Simulation summary

* third transition state for Si–O bond cleavage in SiF3-OSi(OSiH3)3 (SiO2 cluster model) by H3PO4 in water, 3 further explicit waters, etchant at 1 mol/L, associative path; at this point: Si-O breaks: B3LYP-D4/C-PCM silicon–oxygen separation along the bond to the leaving group 2.279 Å, imaginary frequency magnitude 155 cm^-1
* second transition state in the aqueous cleavage of the Si-O bond of SiF3-OGe(OH)3 (a cluster model of SiGe's oxide) by HF2⁻, 3 further explicit waters, etchant at 1 mol/L, associative path; at this point: Si-F forms and 4 H transfers: B3LYP-D4/C-PCM silicon–oxygen separation along the bond to the leaving group 1.716 Å, imaginary frequency magnitude 72 cm^-1, Si···F distance for the bond being formed 2.293 Å, ∠(forming bond, bond to LG) 84 degrees
* third transition state for Si–O bond cleavage in SiF3-OSiH3 (SiO2 cluster model) by H3PO4 in water, 3 further explicit waters, etchant at 1 mol/L, associative path; at this point: H transfer: B3LYP-D4/C-PCM silicon–oxygen separation along the bond to the leaving group 1.811 Å, imaginary frequency magnitude 561 cm^-1
* first intermediate in the aqueous cleavage of the Si-O bond of Si(OH)3-OSiH3 (a cluster model of SiO2) by water (helped by H3PO4), 3 further explicit waters, etchant at 1 mol/L, associative path; at this point: adduct: B3LYP-D4/C-PCM silicon–oxygen separation along the bond to the leaving group 1.709 Å